First-principles data

Calculations on a C atom (bonded to 4 Si at 1.84 to 1.89 Å; 1.9 Å from the defect's centre; 0.3 Å into the 4H-SiC from the interface) at a Si dangling bond (backed by three C) (charge 0; spin moment 1 μB; 0.3 Å into the 4H-SiC from the interface) in a stack of SiO2/4H-SiC(1-100) stack with PBEsol ΔSCF on HSE06 geometries (remark: atoms' shifts narrowly missed their lab check; one small model of the interface) yield a C 1s initial-state shift with respect to the average binding energy in the interior of the 4H-SiC without the defect of 0.01 eV and a C 1s final-state shift with respect to the mean line in the interior of pristine 4H-SiC of 0.17 eV.